At the DFT (PBEsol) level, orthorhombic HgMg₂STe₃Zn in Pmm2 ((001) plane strained biaxially by +0.5%) shows a cell volume per atom of 29.4 Å3/atom. According to PET-OMAD-S (machine-learned potential), InS in I4/mcm has a frequency of the lowest Γ-point optical mode (negative values denote imaginary frequencies) of -45.40 cm^-1. According to CHGNet 0.3.0 (machine-learned potential), MgMnF4 in P4/mmm (remark: doubtful: the cell is unstable against strain in DFT) has an incompressibility of 89 GPa. At the DFT (PBEsol) level, tetragonal La₂O₆RuSc in I4/m shows a net magnetic moment μ of 0.10 μB/atom. According to r2SCAN+rVV10, rhombohedral AsCu₆Sb₃ in R3̄m (remark: doubtful) has a mean density of states in a window of roughly ±0.2 eV centred on E_F of 0.542 states/eV per atom. According to DFT (PBEsol), trigonal Al₂GaSb₃ in P3m1 has a lattice constant a of 4.350 Å, a length of lattice vector c of 10.65 Å, a D_calc of 4.653 g/cm3, a mean NN distance of 2.659 Å, a shortest Al–neighbor distance in the first coordination shell of 2.664 Å and a maximum distance from Al to its first-shell neighbors of 2.673 Å. According to PBE+D3(BJ), rhombohedral AsBrMo in R3m (P = 2 GPa) has a cell volume per atom of 19.1 Å3/atom. At the PBE+D3(BJ) level, monoclinic GaI₂NbP₂ in P2/m shows a ΔH_f of -0.17 eV per atom.